Formula & Space group & Theory & Birefringence (n_e − n_o) \\
\hline
BrI3Rb4 & Pm-3m & PBEsol & 0.000 \\
K8Te3Se & Pm-3m & PBEsol & 0.000 \\